{"compound": "CdSiF6", "space_group": "Fm-3m", "method": "SCAN+rVV10", "conduction-band effective mass [mₑ]": 0.56}
{"compound": "KLiMgSe2 (potassium lithium magnesium selenide)", "space_group": "I-4m2", "method": "DFT (r2SCAN)", "conduction-band effective mass [mₑ]": 0.26}
{"compound": "NaLi2ScP2 (sodium lithium scandium phosphide)", "space_group": "P-3m1", "method": "mBJ", "conduction-band effective mass [mₑ]": 0.71}
{"compound": "K2AcLaO4 (potassium actinium lanthanum oxide)", "space_group": "P2/m", "method": "DFT (r2SCAN)", "conduction-band effective mass [mₑ]": 0.56}
{"compound": "calcium silicon nitride (CaSiN2)", "space_group": "I-42d", "method": "DFT (PBEsol)", "conduction-band effective mass [mₑ]": 1.31}
{"compound": "K2RuZnC6N6", "space_group": "Fm-3m", "method": "DFT-LDA", "conduction-band effective mass [mₑ]": 0.68}
{"compound": "RbZnP (rubidium zinc phosphide)", "space_group": "P6_3/mmc", "method": "DFT (r2SCAN)", "remark": "doubtful", "conduction-band effective mass [mₑ]": 0.18}
{"compound": "Pb2Sn2HgSe5 (lead tin mercury selenide)", "space_group": "Cm", "method": "DFT (PBEsol)", "remark": "doubtful: the gap is so narrow that the bands may be inverted", "conduction-band effective mass [mₑ]": 0.17}
{"compound": "Mg3Ge2ZnO6", "space_group": "Pm", "method": "r²SCAN+rVV10", "conduction-band effective mass [mₑ]": 0.49}
{"compound": "LiZn2AlS4 (lithium zinc aluminum sulfide)", "space_group": "I-42m", "method": "DFT (PBEsol)", "conduction-band effective mass [mₑ]": 0.24}
{"compound": "CdZnAlIn3O8", "space_group": "R3m", "method": "optPBE-vdW", "conduction-band effective mass [mₑ]": 0.20}
{"compound": "HfSi2GeO8", "space_group": "Immm", "method": "DFT (r2SCAN)", "conduction-band effective mass [mₑ]": 0.39}
{"compound": "SrPb4Se2S3", "space_group": "Immm", "method": "hybrid DFT (HSE06)", "remark": "doubtful", "conduction-band effective mass [mₑ]": 0.42}
{"compound": "Na2InSbI3Br3", "space_group": "P1", "method": "DFT (PBEsol)", "remark": "doubtful", "conduction-band effective mass [mₑ]": 0.56}
{"compound": "Zr2PtS4Se2", "space_group": "C2/m", "method": "rVV10", "remark": "doubtful", "conduction-band effective mass [mₑ]": 0.32}
{"compound": "Ba2GaTaO6", "space_group": "Fm-3m", "method": "hybrid DFT (HSE06)", "conduction-band effective mass [mₑ]": 1.09}
{"compound": "B2Al2P3As", "space_group": "P3m1", "method": "MN12-L", "conduction-band effective mass [mₑ]": 0.28}
{"compound": "Be2Si2P3Bi", "space_group": "C2", "method": "N12", "conduction-band effective mass [mₑ]": 0.22}
{"compound": "Be3Hg2ZnS6 (beryllium mercury zinc sulfide)", "space_group": "P3m1", "method": "HISS+SOC", "conduction-band effective mass [mₑ]": 0.37}
{"compound": "Al3GaSnAs2Se", "space_group": "Cm", "method": "DFT (PBEsol)", "conduction-band effective mass [mₑ]": 0.09}
{"compound": "In4Al2NP5", "space_group": "Pm", "method": "HISS", "conduction-band effective mass [mₑ]": 0.15}
{"compound": "MgAl2B2O7", "space_group": "R32", "method": "DFT (r2SCAN)", "conduction-band effective mass [mₑ]": 0.51}
{"compound": "Ba3RaF8 (barium radium fluoride)", "space_group": "Pm-3m", "method": "DFT (r2SCAN)", "conduction-band effective mass [mₑ]": 0.50}
{"compound": "Y4TeSe3At4", "space_group": "Cm", "method": "rev-vdW-DF2", "remark": "doubtful", "conduction-band effective mass [mₑ]": 0.89}
{"compound": "CsRbCd2As2", "space_group": "P4mm", "method": "MGGAC", "conduction-band effective mass [mₑ]": 0.27}
{"compound": "Rb6OTe2", "space_group": "P-3m1", "method": "DFT (r2SCAN)", "conduction-band effective mass [mₑ]": 0.31}
{"compound": "Be3Zn2O5 (beryllium zinc oxide)", "space_group": "R3m", "method": "DFT (PBEsol)", "conduction-band effective mass [mₑ]": 0.50}
{"compound": "Tl2ThSnS4", "space_group": "P2/m", "method": "DFT (r2SCAN)", "conduction-band effective mass [mₑ]": 0.34}
{"compound": "Ba2Ag5BiSe5S", "space_group": "Cm", "method": "DFT (r2SCAN)", "conduction-band effective mass [mₑ]": 0.54}
{"compound": "strontium metaplumbate (SrPbO3)", "space_group": "I4/mcm", "method": "TASK", "conduction-band effective mass [mₑ]": 0.27}
{"compound": "MgSnAsP", "space_group": "I2_12_12_1", "method": "WC", "conduction-band effective mass [mₑ]": 0.08}
{"compound": "Ca2TiGeO6", "space_group": "Fm-3m", "method": "OFR2", "conduction-band effective mass [mₑ]": 1.44}